First-principles data

With a switching path (energies and Berry phases in r2SCAN), we obtain for RbSbSiO5 (Pna21) an ideal polarisation reversal field of 8.4 MV/cm.